First-principles data

ferroelectric orthorhombic hafnium(IV) oxide, Al<sub>Hf</sub>-Sr<sub>Hf</sub> complex; PBE0 (remark: the host may rearrange around Al_Hf–Sr_Hf(0)); metastable (0/+) level relative to the valence band maximum 0.83 eV